Calculated properties

DFT (r2SCAN) gives the (100) surface of Ga₂NiLa (Cmmm, orthorhombic) (film 10.7 angstroms in thickness) a density of states within about 0.2 eV of the Fermi energy of 0.842 states/eV per atom.
DFT (PBE) predicts that the (001) surface of rutile-type ruthenia (film 7.7 angstroms in thickness) (remark: doubtful: it includes the strain energy of another functional's geometry) has a surface energy σ of 1.84 J m⁻².
PET-OMat-S (machine-learned potential) predicts that IrCoW (Imma, orthorhombic) has a bulk modulus B of 285 GPa.
rev-vdW-DF2 predicts that substitutional Fe on the W site in TaWSe₃Te (P3m1, trigonal) (on 1 of 4 sublattice sites) has a density of states within about 0.4 eV of the Fermi energy of 0.490 states/eV per atom, a spin polarization P close to the Fermi level of 17.31 %, a M_tot per cell of 1.317 μB and a maximum local spin moment of 1.513 μB.
r2SCAN+SOC gives the (100) surface of W₂TaSi₆ (C2/m, monoclinic) (film 15.8 angstroms in thickness) (remark: doubtful: it includes the strain energy of another functional's geometry) a surface energy σ of 2.42 J m⁻².
DFT (PBE) predicts that AlBAs₂ (C2/m, monoclinic) has a cell volume per atom of 18.6 Å³ per atom.
DFT (PBEsol) gives Al₂GaEuAs (P3m1, trigonal) a cell volume per atom of 21.6 Å³ per atom.
PET-OMAD-S (machine-learned potential) predicts that CoPtOSe (R3m, rhombohedral) (remark: without LO-TO splitting) has a maximum zone-center phonon frequency (no LO-TO splitting) of 663 1/cm.
DFT (PBE) predicts that L12-ordered Pd₃Co (remark: doubtful) has a mean Fermi velocity ⟨vF⟩ of 2.185 10⁵ m/s.
DFT (r2SCAN) gives substitutional Cu on the Pd site in Ga₂PdLi (Fm3̄m, cubic) (on 1 of 8 sublattice sites) (remark: doubtful: it includes the strain energy of another functional's geometry) a substitution energy E_sub of 1.33 eV.
revPBE predicts that VGaC₂ (P6₃mc, hexagonal) (remark: doubtful: it includes the strain energy of another functional's geometry) has a ΔEf of 0.37 eV atom⁻¹.
r2SCAN+D3(BJ) gives WNbS₂Te₂ (Cm, monoclinic) an avg. interlayer spacing of 6.417 Å.
DFT (PBE) gives GaBSb₂ (P3m1, trigonal) a density of states within about 0.4 eV of the Fermi energy of 0.097 states/eV per atom.
DFT (PBE) gives PtPdSi₂ (Pmn2₁, orthorhombic) a density of states within about 0.2 eV of the Fermi energy of 0.273 states/eV per atom.
DFT (LDA) gives the (010) surface of Zn₃MgO₄ (Cm, monoclinic) (film 4.9 angstroms in thickness) (remark: doubtful: it includes the strain energy of another functional's geometry) a surface energy σ of 1.53 J m⁻².
DFT (PBEsol) gives a sheet of NbSSe an a of 3.362 Å and a thickness between the outermost atoms of 3.225 Å.
DFT (PBE) gives Hg₈ZnS₃Te₆ (P31m, trigonal) an energy of mixing ΔE_mix (reference states: Hg₃STe₂ and Zn₃STe₂, both in space group P3m1) of 7.213 meV atom⁻¹.
PET-OMat-S (machine-learned potential) predicts that the (111) surface of cubic Ag2O (Pn-3m) (5.4 Å film) has a surface energy σ of 0.48 J m⁻².
DFT (PBEsol) gives Li2BaCaH6 (Fm-3m) a cell volume per atom of 10.8 Å³ per atom.
DFT (LDA) gives a sheet of TiHfS₂Se₂ (Cm, monoclinic) (2-layer stack) (remark: doubtful) a density of states within about 0.2 eV of the Fermi energy of 0.102 states/eV per atom.
DFT (PBE) gives a neutral C interstitial in TiSiC₂ (R3m, rhombohedral) (simulation box of 28 atoms) a maximum atomic displacement in the host lattice of 1.172 Å.
DFT (LDA) gives the (110) surface of silicon(IV) oxide (C222₁, orthorhombic) (film 12.9 angstroms in thickness) a calculated Eg of 2.32 eV. In the lab, bulk SiO2 (phase not stated) shows a band gap of 9.0 eV (indirect).
DFT (PBEsol) predicts that the (110) surface of L10 FeNi (film 8.7 angstroms in thickness) has a total magnetic moment per atom of 1.68 μB/atom.
RPBE gives substitutional Nb on the Ir site in iridium(IV) oxide (Pa3̄, cubic) (on 1 of 8 sublattice sites) (remark: doubtful: it includes the strain energy of another functional's geometry) a substitution energy E_sub of -5.58 eV.